DFT results

## CH2 + O → CH + OH reaction with all species adsorbed on Ru(0001)
rev-vdW-DF2 results
length of the breaking C-H bond in the transition state: 1.53 angstrom
H–O distance in the transition state, forming bond: 1.33 angstrom
ν‡ (magnitude of the imaginary frequency, fixed slab): 1510 cm^-1
net adsorbate charge at the transition state from Bader analysis: -1.12 e
E_ZPE(TS) − E_ZPE(IS): -0.11 eV